Calculated properties

According to rev-vdW-DF2//r2SCAN+rVV10, the reaction O-SiH(NMe2)2* + H → O-Si(NMe2)2* + H2 (hydrogen abstraction by a radical; following O-H* + SiH(NMe2)3 → O-SiH(NMe2)2* + HNMe2; the grafted Si is bonded to one O of the surface) on α-cristobalite SiO₂(101) terminated by 4.9 non-geminal single silanol groups per nm² (periodic surface cell, 1.63 nm²) (remark: not checked against measurements) has an activation barrier (from the adsorbed state) of -0.03 eV, a transition-state energy (relative to the separated reactants) of -0.09 eV, a reverse barrier (from the adsorbed products) of 0.64 eV and an overall barrier (largest rise from any state to a later one, desorption included) of 0.05 eV.
At the r2SCAN + SOC + Boltzmann transport with a constant relaxation time level, PtSc₂ (space group Pnma) (r2SCAN-optimized geometry with lattice parameters b < a < c) (remark: the same calculation in r2SCAN missed its lab check on Hall coefficients for a constant mean free path; so anisotropic that a polycrystal's value can lie far from the mean) shows an ordinary weak-field Hall coefficient at 295 K (negative if electron-like) (field along a) of -3.11 ×10⁻¹⁰ m³/C, an ordinary weak-field Hall coefficient at 295 K (negative if electron-like) (field along b) of -1.52 ×10⁻¹⁰ m³/C, an ordinary weak-field Hall coefficient at 295 K (negative if electron-like) (field along c) of 5.40 ×10⁻¹⁰ m³/C and an ordinary weak-field Hall coefficient at 295 K (negative if electron-like) (averaged over directions) of 0.253 ×10⁻¹⁰ m³/C.